rutile (O2Ti), pair made of aluminum incorporated on the titanium sublattice and an oxygen vacancy, charge +2, spin 1/2, about C1 symmetry, nucleus: O with 2 Ti at 1.89 to 2.07 Å and 1 Al at 1.90 Å, 2.57 Å from the atom with the most spin
functional: HSE06 hybrid DFT
¹⁷O Fermi contact term: -8.62 MHz
anisotropic ¹⁷O hyperfine coupling constant b (A∥ = a + 2b): -6.83 MHz
¹⁷O quadrupole coupling constant: -2.17 MHz
EFG asymmetry parameter η: 0.83
Voronoi spin population of the atom: 0.038 electrons
s-projected spin magnetization within the atom's PAW sphere: 0.001 electrons

quartz (O2Si) (P3_221, no. 154), pair made of arsenic incorporated on the silicon sublattice and carbon incorporated on the silicon sublattice, charge 0, spin 1/2, about C1 symmetry, nucleus: O with 1 C at 1.38 Å and 1 As at 1.90 Å, 1.9 Å from the atom with the most spin
functional: DD-PBE0 on HSE06 geometries
remark: this charge is never the stable one
¹⁷O Fermi contact term: -112 MHz
anisotropic ¹⁷O hyperfine coupling constant b (A∥ = a + 2b): -50.1 MHz
¹⁷O quadrupole coupling constant: -9.77 MHz
Voronoi spin population of the atom: 0.267 electrons

cubic In2O3, pair made of fluorine incorporated on the oxygen sublattice and an indium vacancy, charge -1, spin 1/2, on the In site with 6 O at a mean 2.19 Å, about C1 symmetry, nucleus: O with 3 In at 2.10 to 2.11 Å, 2.99 Å from the atom with the most spin
functional: PBEsol on HSE06 geometries
remark: this charge is never the stable one
¹⁷O Fermi contact term: -5.75 MHz
anisotropic ¹⁷O hyperfine coupling constant b (A∥ = a + 2b): -13.1 MHz
¹⁷O quadrupole coupling constant: 3.13 MHz
Voronoi spin population of the atom: 0.086 electrons

rutile SnO2 (P42/mnm), Al on Sn's site, charge 0, spin 1/2, about C2v symmetry, nucleus: O with 1 Al at 2.12 Å and 2 Sn at 2.21 Å, with the most spin
functional: DD-PBE0 on HSE06 geometries
¹⁷O Fermi contact term: -50.8 MHz
anisotropic ¹⁷O hyperfine coupling constant b (A∥ = a + 2b): -128 MHz
¹⁷O quadrupole coupling constant: -12.7 MHz
Voronoi spin population of the atom: 0.874 electrons

ordered Hf0.5Zr0.5O2 (Pc, no. 7), iron incorporated on the hafnium sublattice, polar orthorhombic phase, Hf and Zr in alternate (001) planes, charge 0, spin 3, about C1 symmetry, nucleus: O with 1 Fe at 2.07 Å, 1 Hf at 2.11 Å and 2 Zr at 2.13 to 2.25 Å, 2.07 Å from the atom with the most spin
functional: r2SCAN on HSE06 geometries
remark: a lower, rearranged state exists; in a test radical the isotropic part was over 25% off the all-electron value
¹⁷O Fermi contact term: -9.86 MHz
anisotropic ¹⁷O hyperfine coupling constant b (A∥ = a + 2b): -2.89 MHz

GaInO4Zn (P2/m, no. 10), technetium incorporated on the gallium sublattice, Ga and Zn ordered in rows, charge +2, spin 1, about Cs symmetry, nucleus: O with 1 Tc at 1.78 Å and 2 Zn at 2.09 Å, 1.78 Å from the atom with the most spin
functional: DD-PBE0 on HSE06 geometries
¹⁷O Fermi contact term: -4.13 MHz
anisotropic ¹⁷O hyperfine coupling constant b (A∥ = a + 2b): -11.8 MHz
¹⁷O quadrupole coupling constant: 5.76 MHz
Voronoi spin population of the atom: 0.109 electrons

α-Al2O3 (R-3c, no. 167), aluminum vacancy, charge +3, spin 2, about C1 symmetry, nucleus: O with 3 Al at 1.84 to 1.94 Å, 2.73 Å from the atom with the most spin
functional: r2SCAN on HSE06 geometries
remark: a lower, rearranged state exists; the state is in doubt; the ground state is unsure; in a test radical the isotropic part was over 25% off the all-electron value
¹⁷O Fermi contact term: -21.1 MHz
anisotropic ¹⁷O hyperfine coupling constant b (A∥ = a + 2b): -25.3 MHz

sinoite (N2OSi2), zinc incorporated on the silicon sublattice, charge -1, spin 1/2, about C1 symmetry, nucleus: O with 2 Si at 1.62 to 1.63 Å, 2.71 Å from the atom with the most spin
functional: PBEsol on HSE06 geometries
¹⁷O Fermi contact term: -1.98 MHz
anisotropic ¹⁷O hyperfine coupling constant b (A∥ = a + 2b): -3.86 MHz
¹⁷O quadrupole coupling constant: -5.05 MHz
Voronoi spin population of the atom: 0.022 electrons

monoclinic HfO2 (P2_1/c, no. 14), yttrium incorporated on the hafnium sublattice, charge 0, spin 1/2, about C1 symmetry, nucleus: O with 3 Hf at 2.05 to 2.16 Å, 2.62 Å from the atom with the most spin
functional: r2SCAN on HSE06 geometries
remark: a lower, rearranged state exists; in a test radical the isotropic part was over 25% off the all-electron value
¹⁷O Fermi contact term: -19.6 MHz
anisotropic ¹⁷O hyperfine coupling constant b (A∥ = a + 2b): -17.9 MHz

beta-Ga2O3 (C2/m, no. 12), pair made of nitrogen incorporated on the oxygen sublattice and an oxygen vacancy, charge 0, spin 1/2, on the O site with 3 Ga at a mean 1.91 Å and the O site with 4 Ga at a mean 2.01 Å, about Cs symmetry, nucleus: O with 3 Ga at 1.84 to 1.94 Å, 3.48 Å from the atom with the most spin, mean of 2 alike
functional: PBEsol on HSE06 geometries
remark: this charge is never the stable one
¹⁷O Fermi contact term: -10.0 MHz
anisotropic ¹⁷O hyperfine coupling constant b (A∥ = a + 2b): -1.06 MHz
¹⁷O quadrupole coupling constant: 6.54 MHz
Voronoi spin population of the atom: 0.011 electrons

monoclinic O2Zr, iron incorporated on the zirconium sublattice, charge +2, spin 3, about C1 symmetry, nucleus: O with 1 Fe at 2.21 Å and 2 Zr at 2.25 to 2.30 Å, 2.21 Å from the atom with the most spin
functional: PBEsol on HSE06 geometries
remark: not a gapped ground state in this method
¹⁷O Fermi contact term: -13.0 MHz
anisotropic ¹⁷O hyperfine coupling constant b (A∥ = a + 2b): -13.1 MHz
¹⁷O quadrupole coupling constant: -8.39 MHz
Voronoi spin population of the atom: 0.795 electrons

alpha-quartz GeO2, pair made of an oxygen vacancy and interstitial hydrogen, charge 0, spin 1/2, about C1 symmetry, nucleus: O with 2 Ge at 1.72 to 1.81 Å, 1.81 Å from the atom with the most spin
functional: DD-PBE0 on HSE06 geometries
remark: this charge is never the stable one
¹⁷O Fermi contact term: -39.2 MHz
anisotropic ¹⁷O hyperfine coupling constant b (A∥ = a + 2b): -11.5 MHz
¹⁷O quadrupole coupling constant: -7.00 MHz
Voronoi spin population of the atom: 0.065 electrons